Simulation summary

| Crystal | Space group | Case | Method | Remark | Ionisation energy [eV] | measured |
|---|---|---|---|---|---|---|
| ordered Hf0.5Zr0.25Ti0.25S2 | No. 12 | 2D form, 1 ML | PBE+D3(BJ) | - | 6.18 | - |
| beta-Ga2O3(100) surface | No. 12 | film 17.9 angstroms in thickness | HSE06@PBE | - | 8.39 | - |
| Sb2O3(001) surface | No. 56 | film 10.8 angstroms in thickness | DFT-HSE06 | - | 5.97 | - |
| SrCaTi2O6 | I-42m | (100) surface, 8.1 Å film | DFT-PBEsol | - | 6.21 | - |
| alpha-quartz BeF2 | P3121 | (0001) surface, 10.6 Å film | DFT (LDA) | - | 9.22 | - |
| CdCl2 | No. 166 | 2D form, 4 layers thick | DFT (LDA) | - | 8.20 | - |
| MoTe4Br | - | neutral tellurium-site vacancy (site 1 of 4) in a sheet, 36-atom host supercell | DFT-PBEsol | - | 4.97 | - |
| BiSbS3 | No. 160 | 2D form, 1 ML | PBE+D3(BJ) | doubtful | 6.06 | - |
| TlBiSeTe(11-20) surface | No. 160 | film 8.7 angstroms in thickness | optB88-vdW | - | 4.72 | - |
| ordered HgS0.4Se0.4Te0.2(100) surface | No. 44 | film 4.3 angstroms in thickness | DFT-PBEsol | - | 5.14 | - |
| B3Al2As5(100) surface | No. 5 | film 4.1 angstroms in thickness | DFT-PBEsol | - | 4.50 | - |
| gamma-GaSe | No. 160 | 2D form, 1 ML | HSE06@PBE | - | 6.32 | GaSe (phase not stated): ionisation energy = 5.4 eV |
| ordered PbS0.5Se0.5(11-20) surface | No. 166 | film 8.5 angstroms in thickness | DFT-PBEsol | - | 4.67 | - |
| cubic Mg2Si(110) surface | - | film 8.9 angstroms in thickness | SCAN | - | 3.97 | - |
| ZrGeO4 | I41/a | (001) surface, 10.7 Å film | DFT-PBE | - | 7.50 | - |
| ordered Si0.5Ge0.5(11-20) surface | No. 166 | 7.9 Å film with H-terminated surfaces | DFT-PBE | - | 4.56 | - |